Calculated properties

- Ge2SeS (space group Pmc2_1, No. 26), temperature: 900, bands: hse06, carriers: electrons, doping: 19: perturbation theory (r2SCAN) high-frequency dielectric constant ε_∞ used in the AMSET calculation 10.4
- KPbLaSn2Te5 (space group R3m, No. 160), temperature: 600, bands: hse06, carriers: electrons, doping: 19: perturbation theory (r2SCAN) high-frequency dielectric constant ε_∞ used in the AMSET calculation 13.0
- Ba2CeThAs4 (space group Imma, No. 74), temperature: 600, bands: hse06, carriers: holes, doping: 19: perturbation theory (r2SCAN) high-frequency dielectric constant ε_∞ used in the AMSET calculation 13.5
- Ag3Ge2Si3P6 (space group I-43m, No. 217), temperature: 900, bands: hse06, carriers: holes, doping: 19: perturbation theory (r2SCAN) high-frequency dielectric constant ε_∞ used in the AMSET calculation 16.0
- ZnSb2 (space group P21/c), temperature: 600, bands: hse06, carriers: electrons, doping: 19: perturbation theory (r2SCAN) high-frequency dielectric constant ε_∞ used in the AMSET calculation 13.9
- LiHfPdIn (space group F-43m, No. 216), temperature: 600, bands: hse06, carriers: holes, doping: 19: perturbation theory (r2SCAN) high-frequency dielectric constant ε_∞ used in the AMSET calculation 19.4
- palladium(II) bromide (space group R-3, No. 148): perturbation theory (r2SCAN) high-frequency dielectric constant ε_∞ used in the AMSET calculation 6.4
- CuAuWTe4 (space group P-42c, No. 112), temperature: 600, bands: hse06, carriers: holes, doping: 19: perturbation theory (r2SCAN) high-frequency dielectric constant ε_∞ used in the AMSET calculation 9.2
- copper tantalum telluride (space group P-42m, No. 111), temperature: 600, bands: hse06, carriers: holes, doping: 19: perturbation theory (r2SCAN) high-frequency dielectric constant ε_∞ used in the AMSET calculation 10.2
- ZnSiSb2 (space group I-42d, No. 122), temperature: 300, bands: hse06, carriers: electrons, doping: 19: perturbation theory (r2SCAN) high-frequency dielectric constant ε_∞ used in the AMSET calculation 14.4
- HgZnSe2 (space group Pna21), temperature: 600, bands: hse06, carriers: electrons, doping: 19: perturbation theory (r2SCAN) high-frequency dielectric constant ε_∞ used in the AMSET calculation 8.6
- CaPb3Te4 (space group Pm-3m, No. 221), temperature: 600, bands: hse06, carriers: holes, doping: 19: perturbation theory (r2SCAN) high-frequency dielectric constant ε_∞ used in the AMSET calculation 18.0
- Sr2Ge (space group Fm-3m), temperature: 600, bands: hse06, carriers: electrons, doping: 19: perturbation theory (r2SCAN) high-frequency dielectric constant ε_∞ used in the AMSET calculation 9.6
- Sn6As7P (space group C2, No. 5), temperature: 900, bands: hse06, carriers: holes, doping: 19: perturbation theory (r2SCAN) high-frequency dielectric constant ε_∞ used in the AMSET calculation 14.9
- BiNb3SbTe5 (space group Fmm2, No. 42), temperature: 600, bands: hse06, carriers: holes, doping: 19: perturbation theory (r2SCAN) high-frequency dielectric constant ε_∞ used in the AMSET calculation 22.9